Computed values

Calculations on rhombohedral Y2SnC (R-3m) with PET-OMat-S (machine-learned potential) yield a modulus of rigidity (Hill average) of 45.08 GPa, a VRH Young's modulus of 112.2 GPa, an elastic tensor component C11 of 145.0 GPa, an elastic tensor component C12 of 39.03 GPa, an elastic tensor component C13 of 38.19 GPa and an elastic tensor component C33 of 137.4 GPa.
With DFT-r2SCAN, we obtain for Hf substituting for Ca in Ca2AuZn4Si3 (P-4m2) (1 in 8) a lattice parameter a of 4.085 Å, a unit cell dimension c of 10.67 Å, a ⟨d_NN⟩ (dopant site, 16-fold coordination) of 3.195 Å and a volume change per atom of -1.466 %.